Computed values

Within DFT-PBEsol, cubic GaV₆Ge (space group Pm3̄, #200) ((001)-plane biaxial strain: -1%) is found to have a crystallographic density Dx of 7.069 g/cm^3, a mean nearest-neighbor separation of 2.388 angstrom, a minimum first-shell distance around Ga of 2.638 angstrom, a maximum first-shell bond length around gallium of 2.661 angstrom and a strain component in the direction normal to (001) of 1.470 %.

Ta3NbP4 (space group Pmm2) was studied in DFT-PBE, where its crystallographic density Dx equals 9.866 g/cm^3, its mean nearest-neighbor separation equals 2.543 angstrom, its a equals 3.325 angstrom, its length of lattice vector b equals 6.675 angstrom, its lattice constant c equals 5.761 angstrom and its average distance from the P site to its 6 nearest neighbors equals 2.544 angstrom.

Within DFT-PBE, rhombohedral ZnSiPAs (space group R3m, #160) is found to have a crystallographic density Dx of 3.947 g/cm^3, a mean nearest-neighbor separation of 2.352 angstrom, an a of 3.898 angstrom, a lattice constant c of 19.12 angstrom and an average distance from the Si site to its 4 nearest neighbors of 2.390 angstrom.

Within DFT-r2SCAN, TaNbSe5 (space group P2/m) is found to have a crystallographic density Dx of 5.486 g/cm^3, a mean nearest-neighbor separation of 2.459 angstrom, an a of 5.248 angstrom, a length of lattice vector b of 9.920 angstrom, a lattice constant c of 8.201 angstrom and a β (conventional cell) of 108.5 deg.